Computed values

## hafnium tungsten vanadium carbide HfWVC2 in R3m, rhombohedral
LDA results
electronic density of states near the Fermi level (within about 0.2 eV): 0.322 states/eV per atom

## CaZn2Sb2 in P-3m1, at 6 GPa
PBEsol results
electronic density of states near the Fermi level (within about 0.2 eV): 0.054 states/eV per atom
elastic constant C11: 119.4 GPa
elastic constant C12: 65.09 GPa
elastic constant C13: 51.25 GPa
elastic constant C33: 105.9 GPa
elastic constant C44: -12.31 GPa